## ordered Hf1.5Zr1.5C2 in P3m1, trigonal
r2SCAN results
DOS near E_F (about ±0.2 eV): 0.228 states/eV per atom

## NaPt3C in P6/mmm, on the lattice of NaPt3B
PBEsol results
calculated energy band gap: 0.00 eV